Calculations on a Si substitutional on Ga (SiGa) (site 1 of 2) in ordered In₁.₅Ga₀.₅O₃ [No. 148] (1 in 4) with LDA (remark: doubtful: it includes the strain energy of another functional's geometry) yield a substitution energy of -1.96 eV.